| formula | method | remark | Cl-H distance (broken bond, in the product) [Å] | Cl-H Mayer bond order (broken bond, in the product) | Rh-Cl distance (new bond in the product) [Å] | Rh-Cl Mayer bond order (new bond in the product) | Rh-H distance (new bond in the product) [Å] | Rh-H Mayer bond order (new bond in the product) |
|---|---|---|---|---|---|---|---|---|
| bimolecular oxidative-addition reaction between RhCl3(g) and HCl(g) producing RhHCl4(g) | ωB97X-D3(BJ) | a species has a lower, rearranged form | 2.82 | 0.00 | 2.34 | 0.61 | 1.48 | 0.92 |